| compound | symmetry | theory | remark | result | measured |
|---|---|---|---|---|---|
| orthorhombic zinc nitride fluoride | Pna2₁, #33 | hybrid DFT (HSE06) | - | electronic permittivity 3.08; refractive index 1.76; birefringence 0.049; reflectance below the gap 0.075; electronic polarisability 6.33 Å³ per formula unit | - |
| orthorhombic Ca₃SbP | Pnma, #62 | hybrid DFT (HSE06) | - | electronic permittivity 7.54; refractive index 2.75; birefringence 0.052; reflectance below the gap 0.217; electronic polarisability 24.8 Å³ per formula unit | - |
| BiCoO(AsO4) | P-1 | r²SCAN+U and HSE06 | - | electronic permittivity 4.06; ionic permittivity 9.17; refractive index 2.01; birefringence 0.091; reflectance below the gap 0.113; electronic polarisability 12.9 Å³ per formula unit | - |
| BiB2O4F | P32 | hybrid DFT (HSE06) | - | electronic permittivity 3.50; refractive index 1.87; birefringence 0.032; reflectance below the gap 0.092; electronic polarisability 9.16 Å³ per formula unit | - |
| orthorhombic BaCa₂ZnSe₄ | Cmcm, #63 | hybrid DFT (HSE06) | - | electronic permittivity 5.27; refractive index 2.30; birefringence 0.036; reflectance below the gap 0.154; electronic polarisability 30.2 Å³ per formula unit | - |
| rhombohedral Mn₂AlCr₃Se₈ | R3̄m, #166 | hybrid DFT (HSE06) | - | electronic permittivity 8.25; refractive index 2.87; birefringence 0.067; reflectance below the gap 0.234; electronic polarisability 51.2 Å³ per formula unit | - |
| orthorhombic AgSbO(SeO₃)₂ | Cmcm, #63 | r²SCAN and r²SCAN+rVV10 | has imaginary modes | electronic permittivity 4.03; ionic permittivity 6.76; refractive index 2.01; birefringence 0.178; reflectance below the gap 0.112; electronic polarisability 17.9 Å³ per formula unit | - |
| monoclinic Mn₃Fe(PO₄)₄ | Pm, #6 | hybrid DFT (HSE06) | - | electronic permittivity 3.56; refractive index 1.89; birefringence 0.131; reflectance below the gap 0.094; electronic polarisability 30.3 Å³ per formula unit | - |
| Mn3TiO8 | P63mc | r²SCAN+U and HSE06 | - | electronic permittivity 6.27; ionic permittivity 12.5; refractive index 2.50; birefringence 0.305; reflectance below the gap 0.184; electronic polarisability 19.0 Å³ per formula unit | - |
| orthorhombic strontium aluminate | Ama2, #40 | hybrid DFT (HSE06) | - | electronic permittivity 2.68; refractive index 1.64; birefringence 0.007; reflectance below the gap 0.058; electronic polarisability 8.25 Å³ per formula unit | SrAl2O4 (P21): refractive index = 1.663 (at 589 nm, greatest principal value) |
| cubic SrSnF₆ | Fm3̄m, #225 | hybrid DFT (HSE06) | - | electronic permittivity 1.75; refractive index 1.32; birefringence 0.000; reflectance below the gap 0.019; electronic polarisability 8.04 Å³ per formula unit | - |
| monoclinic Sr₂SnBiP | P2₁/m, #11 | r²SCAN and r²SCAN+rVV10 | - | electronic permittivity 11.0; ionic permittivity 4.93; refractive index 3.31; birefringence 0.882; reflectance below the gap 0.288; electronic polarisability 31.1 Å³ per formula unit | - |
| trigonal MgZnO₂ | P3m1, #156 | DFT (r2SCAN) | - | electronic permittivity 3.44; ionic permittivity 3.73; refractive index 1.85; birefringence 0.009; reflectance below the gap 0.090; electronic polarisability 5.05 Å³ per formula unit | - |
| Cu4CdZnSn2S8 | P-42m | DFT (r2SCAN) | - | electronic permittivity 9.69; ionic permittivity 2.79; refractive index 3.11; birefringence 0.166; reflectance below the gap 0.264; electronic polarisability 58.2 Å³ per formula unit | - |
| calcite-type FeBO3 | R-3c | hybrid DFT (HSE06) | - | electronic permittivity 4.42; refractive index 2.10; birefringence 0.069; reflectance below the gap 0.126; electronic polarisability 5.73 Å³ per formula unit | refractive index = 2.1 (calcite type, single crystal, at 525 nm) |
| orthorhombic CaSn₂O₅ | Cmcm, #63 | hybrid DFT (HSE06) | - | electronic permittivity 3.48; refractive index 1.87; birefringence 0.035; reflectance below the gap 0.091; electronic polarisability 12.3 Å³ per formula unit | - |
| monoclinic zinc azide | P2₁/c, #14 | r²SCAN and r²SCAN+rVV10 | - | electronic permittivity 3.03; ionic permittivity 2.43; refractive index 1.74; birefringence 0.368; reflectance below the gap 0.073; electronic polarisability 8.99 Å³ per formula unit | - |
| orthorhombic ZnBeTe₂ | Pmn2₁, #31 | r²SCAN and r²SCAN+rVV10 | - | electronic permittivity 7.29; ionic permittivity 1.86; refractive index 2.70; birefringence 0.034; reflectance below the gap 0.211; electronic polarisability 16.3 Å³ per formula unit | - |
| cubic La₃Bi₅O₁₂ | I4̄3m, #217 | hybrid DFT (HSE06) | - | electronic permittivity 4.46; refractive index 2.11; birefringence 0.000; reflectance below the gap 0.128; electronic polarisability 46.8 Å³ per formula unit | - |
| triclinic CuVF₆ | P1̄, #2 | r²SCAN and HSE06 | - | electronic permittivity 2.62; ionic permittivity 4.66; refractive index 1.62; birefringence 0.052; reflectance below the gap 0.056; electronic polarisability 8.11 Å³ per formula unit | - |
| orthorhombic CdSb₂ | Pna2₁, #33 | hybrid DFT (HSE06) | - | electronic permittivity 11.0; refractive index 3.32; birefringence 0.147; reflectance below the gap 0.288; electronic polarisability 19.5 Å³ per formula unit | - |
| trigonal YMnCrO₆ | P3̄1c, #163 | hybrid DFT (HSE06) | - | electronic permittivity 6.48; refractive index 2.55; birefringence 0.550; reflectance below the gap 0.190; electronic polarisability 15.6 Å³ per formula unit | - |
| monoclinic BaSrTiSe₄ | P2₁/m, #11 | r²SCAN and r²SCAN+rVV10 | has imaginary modes | electronic permittivity 5.59; refractive index 2.36; birefringence 0.100; reflectance below the gap 0.165; electronic polarisability 30.2 Å³ per formula unit; highest polar longitudinal frequency 391 cm-1 | - |
| Au3NbTe2Se2 | Cmm2 | r²SCAN and r²SCAN+rVV10 | - | electronic permittivity 9.12; ionic permittivity 0.70; refractive index 3.02; birefringence 0.089; reflectance below the gap 0.253; electronic polarisability 39.6 Å³ per formula unit | - |
| cubic SiAs₄Se₈ | F4̄3m, #216 | hybrid DFT (HSE06) | - | electronic permittivity 12.3; refractive index 3.50; birefringence 0.000; reflectance below the gap 0.309; electronic polarisability 61.2 Å³ per formula unit | - |
| monoclinic Ba₂GeSe₄ | P2₁/m, #11 | hybrid DFT (HSE06) | - | electronic permittivity 5.35; refractive index 2.31; birefringence 0.065; reflectance below the gap 0.157; electronic polarisability 30.3 Å³ per formula unit | - |
| double perovskite La₂CoFeO₆ | R3̄, #148 | r²SCAN+U and HSE06 | - | electronic permittivity 5.73; ionic permittivity 21.3; refractive index 2.39; birefringence 0.052; reflectance below the gap 0.169; electronic polarisability 16.9 Å³ per formula unit | - |
| orthorhombic calcium indate | Pnma, #62 | DFT (r2SCAN) | - | electronic permittivity 4.17; ionic permittivity 15.2; refractive index 2.04; birefringence 0.043; reflectance below the gap 0.117; electronic polarisability 10.8 Å³ per formula unit | - |
| hexagonal plutonium trifluoride | P6₃/mmc, #194 | hybrid DFT (HSE06) | - | electronic permittivity 2.88; refractive index 1.70; birefringence 0.029; reflectance below the gap 0.067; electronic polarisability 4.81 Å³ per formula unit | PuF3 (P-3c1): refractive index = 1.684 (at 589 nm, in the basal plane) |
| triclinic ZnInF₄ | P1, #1 | hybrid DFT (HSE06) | - | electronic permittivity 3.02; refractive index 1.74; birefringence 0.195; reflectance below the gap 0.073; electronic polarisability 7.16 Å³ per formula unit | - |
| orthorhombic Sr₂Mn₂O₅ | Pbam, #55 | r²SCAN+U and HSE06 | - | electronic permittivity 4.88; ionic permittivity 10.5; refractive index 2.21; birefringence 0.044; reflectance below the gap 0.142; electronic polarisability 15.3 Å³ per formula unit | - |
| orthorhombic BaZnS₂ | Pnma, #62 | hybrid DFT (HSE06) | - | electronic permittivity 4.66; refractive index 2.16; birefringence 0.070; reflectance below the gap 0.135; electronic polarisability 13.5 Å³ per formula unit | - |